Computed values

a photodiode's simulation (drift-diffusion, with HSE06's gap and AMSET on r²SCAN's bands) run on corundum (Al₂O₃) (remark: for evenly absorbed light, since the calculation absorbs none) finished: photodiode bandwidth = 3.04 GHz, saturation current density = 758.6 A/cm²
r²SCAN+rVV10 run on Ag₂TeS₂ (110) (space group No. 12) finished: surface energy = 0.3 J/m²
r²SCAN+U run on NiCrO₄·H₂O (010) (space group No. 15) finished: surface energy = 0.6 J/m²
r²SCAN run on AlTaO4 (space group C2/m) finished: lattice thermal conductivity in its best direction at 300 K by the Boltzmann equation in r2SCAN = 23.00 W/(m K)
r²SCAN run on Ca₆GeO₈ (space group No. 225) finished: bulk modulus = 116 GPa
r²SCAN run on zircon-type YCrO₄ (310) finished: surface energy = 0.7 J/m²
r²SCAN run on Hf₈C₂N₃ (space group No. 12) finished: shear modulus = 112 GPa, Young's modulus = 283 GPa
r²SCAN run on La₂WN₃ (space group No. 71) finished: bulk modulus = 157 GPa
HSE run on Ga₇Te₁₀ (space group No. 155) finished: calculated band gap = 1.6 eV
HSE run on Sr₃Al₂O₆ (space group No. 8) finished: calculated least direct gap = 5.12 eV [experimental value: Sr3Al2O6 (Pa-3): band gap 6.3 eV]
r²SCAN+rVV10 run on Ga₅P₃Se₃ (010) (space group No. 25) finished: surface energy = 0.8 J/m²
r²SCAN run on Cd₂OS (space group No. 122) (remark: with a line 85% as strong at 386 cm⁻¹) finished: strongest infrared line = 245 cm⁻¹
r²SCAN run on Sc2V3Si4 (space group P21/c), (30-2) surface finished: work function = 4.0 eV
HSE run on Zr2TlN (space group P63/mmc) finished: net moment = 0.0 μB per atom
r²SCAN+rVV10 run on LaZn₃As₃ (space group No. 62) finished: lattice thermal conductivity in its best direction at 300 K by the Boltzmann equation in r2SCAN = 3.17 W/(m K)
HSE run on RaMn₂As₂ (space group No. 139) finished: calculated least direct gap = 1.39 eV
G₀W₀@r²SCAN, with spin-orbit coupling where it matters, at 300 K run on kesterite-type Ag₂ZnGeS₄ finished: density-of-states mass of the holes by G0W0 = 1.06 mₑ
HSE run on Al₂MoO₆ (space group No. 136) finished: lattice thermal conductivity in its best direction at 300 K by the Boltzmann equation in HSE06 = 10.44 W/(m K)
r²SCAN run on Rh₄Zn₃Sb (space group No. 229) finished: spin polarisation of the current, negative for the minority spin = 0.00 %, lowest plasma frequency of any direction = 4.17 eV, highest plasma frequency of any direction = 4.17 eV, resistivity times mean free path = 21.7 10⁻¹⁶ Ω m², resistivity times mean free path, along the best axis = 21.7 10⁻¹⁶ Ω m², resistivity times mean free path, along the worst axis = 21.7 10⁻¹⁶ Ω m²
r²SCAN run on ZrTiN (space group No. 59) finished: density = 5.86 g/cm³, energy above competing phases = 73 meV/atom, cohesive energy = 6.40 eV/atom, states at Fermi level = 0.61 per eV per atom
r²SCAN+rVV10 run on kieserite-type CoSeO₄·H₂O finished: calculated band gap = 1.8 eV
r²SCAN run on Lu₃Pt₂Ga₉ (space group No. 71) finished: energy of formation = -0.7 eV per atom
Boltzmann equation in PET-MAD, on a structure that the potential relaxed and DFT didn't run on ScGa(BO₃)₂ (space group No. 148), temperature: 300 finished: share of the lattice thermal conductivity that is tunnelling between modes at 300 K by the Boltzmann equation in a learned potential = 3.00 %, share of the heat-carrying phonons' scattering that is by four-phonon collisions at 300 K by the Boltzmann equation in a learned potential = 3.0 %, free path beyond which half of the heat is carried at 300 K by the Boltzmann equation in a learned potential = 35.0 nm, lattice thermal conductivity along a at 300 K by the Boltzmann equation in a learned potential = 13.63 W/(m K), lattice thermal conductivity along b at 300 K by the Boltzmann equation in a learned potential = 13.63 W/(m K), lattice thermal conductivity along c at 300 K by the Boltzmann equation in a learned potential = 12.50 W/(m K)
HSE run on Li₈SiO₆ (space group No. 185) finished: calculated band gap = 6.5 eV